TiNiCa3O6 [R-3c] was studied in HSE06 hybrid DFT, where its largest magnitude of the magnetisation integrated over one Ni-centred atomic sphere equals 1.70 μ_B.
Within r2SCAN meta-GGA, Co3Rh [P63/mmc] is found to have a magnetization M of 1.61 μ_B/atom.
Nb4Ag2O11 [Cc] was studied in r2SCAN meta-GGA, where its n-type DOS effective mass equals 3.0 mₑ, its effective density of states for electrons at T = 300 K equals 1.3e+20 cm⁻³, its energy separation to the next conduction band equals 0.04 eV, its effective mass of holes equals 8.7 mₑ, its m_dh* equals 10 mₑ and its valence band effective density of states N_v at 300 K equals 8.5e+20 cm⁻³.
C8H32N4O16P4 [P-1] was studied in HSE06 hybrid DFT, where its theoretical band-gap energy equals 7.47 eV.